First-principles data

At the PBEsol level, hexagonal V$_{4}$Ni$_{3}$ in P6/mmm shows a K$_{0}$ of 228 GPa. At the PET-OMat-S (machine-learned potential) level, Hf2Mn in I4/mmm shows a K$_{0}$ of 116 GPa. According to PBEsol, rhombohedral W$_{2}$Ru$_{5}$ in R-3m has a K$_{0}$ of 326 GPa. According to PET-OMAD-S (machine-learned potential), tetragonal ScSbTe in P4/nmm has a K$_{0}$ of 66 GPa. At the r2SCAN level, Nb3W2 in C2/m (on the lattice of V3W2) shows a K$_{0}$ of 428 GPa. At the rVV10 level, tetragonal Rb$_{2}$HCl in P4/mmm shows a K$_{0}$ of 17 GPa. At the PET-OMat-S (machine-learned potential) level, tetragonal CrCoNi$_{6}$ in I4/mmm shows a K$_{0}$ of 182 GPa. At the PET-OMat-S (machine-learned potential) level, hexagonal LuIrAl in P-62m shows a K$_{0}$ of 125 GPa. According to PBEsol, Ca3Ga in P4/mmm has a K$_{0}$ of 25 GPa. According to PET-OMat-S (machine-learned potential), monoclinic CoNi$_{3}$Au$_{2}$Sn$_{8}$ in Pm has a K$_{0}$ of 85 GPa. According to PBEsol, tetragonal Ca$_{2}$PdGa$_{3}$Al$_{4}$ in P-4m2 has a K$_{0}$ of 71 GPa. At the PBEsol level, monoclinic PtCuZn$_{4}$ in C2/m shows a K$_{0}$ of 142 GPa. At the PET-OMat-S (machine-learned potential) level, Ti5Co4Al in P4/mmm shows a K$_{0}$ of 142 GPa. According to PET-OMat-S (machine-learned potential), cubic Mo$_{3}$Cu in Pm-3n has a K$_{0}$ of 199 GPa. According to MACE-MPA-0 (machine-learned potential), rhombohedral NbCo$_{3}$ in R-3m has a K$_{0}$ of 234 GPa. At the SevenNet-l3i5 (machine-learned potential) level, tetragonal BaRuO$_{4}$ in I4$_{1}$/amd shows a K$_{0}$ of 46 GPa. According to PET-OMAD-S (machine-learned potential), monoclinic Ag$_{2}$In$_{2}$Te$_{3}$S in C2 has a K$_{0}$ of 44 GPa. According to PET-MAD-S 1.6 (machine-learned potential), AlBSb2 in R3m has a K$_{0}$ of 67 GPa. According to rev-vdW-DF2, monoclinic ZrWS$_{4}$ in P2/m has a K$_{0}$ of 46 GPa. According to PBEsol, beta-Y2Si2O7 in C2/m has a K$_{0}$ of 145 GPa. As measured, Y2Si2O7 (γ, P21/c) has a bulk modulus of 112 GPa (ceramic). At the MACE-MPA-0 (machine-learned potential) level, tetragonal FeAu$_{8}$ in I4/mmm shows a K$_{0}$ of 132 GPa. At the PBEsol level, tetragonal LiMgBN$_{2}$ in I-4m2 shows a K$_{0}$ of 83 GPa. At the PET-OMat-S (machine-learned potential) level, Hf2ZrVN4 in Pmmm shows a K$_{0}$ of 246 GPa. At the PET-OMAD-S (machine-learned potential) level, orthorhombic ZrTa$_{3}$Zn$_{2}$ in Fmm2 shows a K$_{0}$ of 160 GPa.